DFT results

At the optB88-vdW//r²SCAN+rVV10 level, the reaction Hf(NMe2)4 → C8H23HfN4* + H* (by C-H scission; Hf(NMe2)4 = tetrakis(dimethylamido)hafnium) at a full inhibitor layer of 3-hexyne (bound by hexyne → C6H9* + H*; 2.6 per nm²) on bare C54-TiSi2(001) (1.57 nm² cell) (remark: not checked against measurements; a product has no bond to the surface, and might desorb; the slab has a lower form) shows a reaction energy with the products still adsorbed, referenced to the separated reactants of 0.49 eV.